Formula & Symmetry & System & Theory & Remark & Result \\
\hline
monoclinic AlGa$_2$P$_3$ & Cm & - & MACE-MPA-0 (machine-learned potential) & - & volume 21.0 Å³ per atom \\
tetragonal ordered W$_{0.75}$Mo$_{0.25}$O$_3$ & P4mm & +1.6% biaxial strain in (001), no Poisson relaxation & DFT-PBE & doubtful & strain energy 10.49 meV atom⁻¹ \\